Simulation summary

With r²SCAN, we obtain for Sr2(OH)2ICl in P3m1 an electron effective mass m* of 0.43 mₑ.